Computed values

Formula  Case  Functional  d$_{min}$(Si–Si) [angstrom]  Longest Si-Si bond distance [angstrom]  Silicon–carbon bond distance to the adsorbate [angstrom]
pristine p(2×2)-reconstructed Si(100) with buckled dimers  surface Si atom (bonded to 3 Si, and to C of the adsorbate; 0.4 Å below the adsorbate-free surface's top heavy atom) beside intact adsorbed EtCOOH, surface coverage 0.85 nm⁻²  r2SCAN+rVV10  2.33  2.34  2.03